Relaxed structures from a DFT study of Sc at the Σ5 (310)[001] symmetric tilt grain boundary in bcc Mo

They can include metastable forms and reference structures, such as a clean host or a free molecule. Learned potentials proposed many of the starting structures, and made any amorphous part.

A bicrystal and its third vector (Mo129Sc), relaxed in r2SCAN:
130
Lattice="7.8769 4.9818 -0.0024 -7.8769 4.9818 0.0023 -0.0079 0 26.4394" pbc="T T T"
Mo -4.729 4.442 0.005
Mo -1.575 4.443 0.003
Mo 1.579 4.442 -0.002
Mo 4.727 4.443 -0.001
Mo 0 9.425 0
Mo -1.992 1.498 1.196
Mo 1.159 1.501 1.192
Mo -3.565 6.479 1.194
Mo -0.416 6.481 1.195
Mo 2.734 6.477 1.195
Mo -3.468 3.495 2.116
Mo -0.318 3.497 2.114
Mo 2.832 3.495 2.114
Mo -1.894 8.477 2.111
Mo 1.258 8.477 2.113
Mo -0.33 0.486 3.114
Mo -5.056 5.468 3.117
Mo -1.906 5.468 3.113
Mo 1.245 5.468 3.114
Mo 4.395 5.468 3.116
Mo -1.897 2.495 4.119
Mo 1.253 2.494 4.115
Mo -3.473 7.477 4.117
Mo -0.321 7.478 4.117
Mo 2.83 7.476 4.114
Mo -6.624 4.482 5.105
Mo -3.474 4.48 5.105
Mo -0.322 4.478 5.1
Mo 2.829 4.482 5.102
Mo 5.979 4.481 5.099
Mo -0.322 1.488 6.096
Mo -5.048 6.475 6.101
Mo -1.899 6.471 6.093
Mo 1.252 6.473 6.097
Mo 4.402 6.472 6.098
Mo -5.049 3.491 7.1
Mo -1.899 3.49 7.105
Mo 1.251 3.488 7.102
Mo 4.402 3.488 7.103
Mo -0.325 8.471 7.105
Mo -6.624 5.477 8.108
Mo -3.471 5.476 8.093
Mo -0.325 5.473 8.08
Mo 2.828 5.482 8.106
Mo 5.979 5.487 8.101
Mo -3.477 2.49 9.089
Mo -0.32 2.485 9.077
Mo 2.831 2.482 9.096
Mo -1.902 7.472 9.07
Mo 1.248 7.462 9.09
Mo -5.06 4.483 10.095
Mo -1.903 4.494 10.096
Mo 1.256 4.488 10.09
Mo 4.401 4.512 10.087
Mo -0.332 9.489 10.09
Mo -0.296 6.48 11.004
Mo -1.901 1.489 11.105
Mo 1.244 1.478 11.098
Mo -3.491 6.478 11.054
Mo 2.84 6.471 11.108
Mo -0.35 3.43 11.978
Mo -3.567 3.483 12.033
Mo 2.749 3.491 12.018
Mo 1.134 8.435 12.03
Mo -1.994 8.479 12.001
Mo -0.005 0.525 13.227
Mo -4.76 5.501 13.209
Mo 1.593 5.501 13.234
Mo 4.715 5.507 13.216
Sc -1.583 5.601 13.221
Mo 0.401 3.483 14.412
Mo 3.577 3.453 14.41
Mo -1.172 8.479 14.439
Mo 1.962 8.473 14.423
Mo -2.817 3.43 14.467
Mo -1.265 1.488 15.34
Mo 1.87 1.489 15.332
Mo 3.466 6.46 15.342
Mo -2.871 6.479 15.436
Mo 0.324 6.477 15.386
Mo -1.264 4.493 16.349
Mo 1.894 4.483 16.347
Mo 5.043 4.507 16.348
Mo -4.422 4.488 16.355
Mo 0.309 9.494 16.354
Mo 1.88 7.463 17.344
Mo -2.846 2.484 17.368
Mo 0.31 2.49 17.356
Mo 3.462 2.48 17.35
Mo -1.264 7.471 17.37
Mo -5.994 5.482 18.337
Mo 0.305 5.476 18.348
Mo 3.458 5.477 18.335
Mo 6.608 5.486 18.34
Mo -2.841 5.473 18.36
Mo -4.417 3.487 19.34
Mo -1.268 3.489 19.34
Mo 1.882 3.49 19.342
Mo 5.036 3.489 19.332
Mo 0.308 8.469 19.335
Mo 0.308 1.49 20.345
Mo -4.418 6.473 20.346
Mo -1.267 6.471 20.348
Mo 1.882 6.475 20.342
Mo 5.032 6.469 20.347
Mo -5.996 4.482 21.341
Mo -2.844 4.478 21.345
Mo 0.308 4.48 21.34
Mo 3.458 4.482 21.338
Mo 6.608 4.481 21.337
Mo -1.269 2.495 22.326
Mo 1.88 2.494 22.326
Mo -2.846 7.478 22.323
Mo 0.307 7.476 22.324
Mo 3.458 7.476 22.325
Mo 0.316 0.485 23.324
Mo -4.411 5.468 23.327
Mo -1.261 5.468 23.328
Mo 1.89 5.468 23.326
Mo 5.041 5.468 23.328
Mo -2.848 3.496 24.331
Mo 0.302 3.495 24.329
Mo 3.453 3.495 24.328
Mo -1.272 8.477 24.329
Mo 1.879 8.476 24.327
Mo -1.174 1.498 25.249
Mo 1.977 1.495 25.245
Mo -2.75 6.481 25.245
Mo 0.399 6.479 25.247
Mo 3.552 6.482 25.248

A bicrystal and its third vector (Mo51Sc), relaxed in r2SCAN:
52
Lattice="6.3016 0 -0.0033 -1.5754 4.9818 0.0002 -0.0137 -0.0031 26.5112" pbc="T T T"
Mo 1.576 4.442 0.001
Mo 4.727 4.443 0.001
Mo 1.158 1.501 1.194
Mo 4.309 1.5 1.194
Mo -0.317 3.497 2.117
Mo 2.833 3.498 2.111
Mo 2.82 0.49 3.114
Mo 5.971 0.49 3.113
Mo 1.254 2.498 4.117
Mo 4.403 2.499 4.114
Mo -0.322 4.485 5.104
Mo 2.828 4.485 5.1
Mo -0.323 1.493 6.096
Mo 2.828 1.497 6.102
Mo 1.249 3.492 7.101
Mo 4.402 3.491 7.104
Mo 1.251 0.5 8.087
Mo 4.405 0.494 8.103
Mo -0.326 2.494 9.075
Mo 2.824 2.488 9.1
Mo 1.254 4.505 10.095
Mo 4.399 4.504 10.1
Mo 1.264 1.51 11.024
Mo 4.386 1.485 11.082
Mo -0.368 3.443 11.993
Mo 2.737 3.467 12.063
Mo 3.144 0.478 13.246
Sc -0.011 0.616 13.264
Mo 3.501 3.404 14.487
Mo 0.379 3.5 14.483
Mo 1.888 1.497 15.439
Mo 5.009 1.489 15.489
Mo -1.279 4.503 16.416
Mo 1.873 4.493 16.418
Mo 0.303 2.491 17.44
Mo 3.453 2.477 17.415
Mo 1.87 0.499 18.413
Mo 5.025 0.482 18.424
Mo 1.874 3.487 19.41
Mo 5.025 3.482 19.41
Mo 0.297 1.485 20.421
Mo 3.448 1.49 20.411
Mo 0.297 4.477 21.412
Mo 3.448 4.478 21.414
Mo 1.872 2.489 22.396
Mo 5.024 2.493 22.398
Mo 0.305 0.483 23.401
Mo 3.455 0.482 23.397
Mo 0.29 3.492 24.401
Mo 3.442 3.489 24.401
Mo 1.966 1.493 25.318
Mo 5.116 1.493 25.319
